First-principles data

formula	space group	system	functional	remark	result
Ba3HfTi2O9	P-3m1	-	DFT-r2SCAN	-	Γ-point frequency of the computational cell's topmost phonon branch 778.0 cm-1
CaAg$_2$Sn$_3$	P6/mmm	-	HSEsol	-	calculated bandgap 0.00 eV
ordered BaSe$_{2.5}$S$_{0.5}$	C2	-	DFT-r2SCAN	doubtful: the cell and its end members may not have kept one structure	mixing energy relative to BaS$_3$ and BaSe$_3$ in the Aea2 structure 23.42 meV per atom
HfMo$_2$O$_8$	P-3m1	-3.6% isotropic strain within the (0001) plane	vdW-DF2	-	lowest Γ-point phonon frequency excluding acoustic modes (imaginary reported as negative) -73.38 cm-1
Cs4K2Rb2Se3S	Fmm2	-	HISS	-	speed of sound (shear waves, polycrystal) 1.297 km s⁻¹; Debye temperature (elastic) 122.5 K
La$_5$ScO$_9$	Cm	-	DFT-HSE06	-	calculated density 6.138 g cm⁻³; average nearest-neighbour interatomic distance 2.259 angstrom; a-axis length 13.60 angstrom; lattice parameter b 3.964 angstrom; lattice constant c 9.325 angstrom; conventional unit cell angle β 108.0 deg
Zr$_2$N$_2$Te	P6$_3$/mmc	under 10 GPa pressure	DFT-r2SCAN	-	volumetric strain -5.972 %
ordered In$_{0.75}$Al$_{0.25}$P$_{0.5}$Sb$_{0.5}$	Pmm2	-	PET-OMat-S+D3(BJ) (machine-learned potential)	-	mean atomic volume 28.5 A^3/atom
Rb$_2$LiTlI$_4$	P2/m	-	DFT-PBEsol	-	mean atomic volume 40.8 A^3/atom
ZrNb$_2$Pd$_3$Zn$_6$	Imm2	-	PET-MAD-S 1.6 (machine-learned potential)	without LO-TO splitting	top zone-centre optical mode 230 cm-1
chalcopyrite ZnSnN$_2$	-	biaxially strained by +1% in the (001) plane, cell otherwise fixed	mTASK	-	calculated bandgap 0.76 eV
ordered In$_{0.5}$Al$_{0.5}$P$_{0.5}$As$_{0.5}$	R3m	-	WC	-	calculated bandgap 1.09 eV
Cd$_3$Al$_3$Sb$_2$AsSe$_3$	Cm	-	DFT-PBEsol	-	compression modulus 55 GPa
Mn$_2$C	I4/mcm	-	PET-OMat-S (machine-learned potential)	-	mean atomic volume 8.6 A^3/atom
Pb$_2$SnBr$_6$	R-3m	under 3 GPa pressure	RS-DDH	-	calculated bandgap 3.04 eV
ordered KTe$_{0.5}$Se$_{1.5}$	Cc	-	DFT-PBEsol	-	static relative permittivity 10.2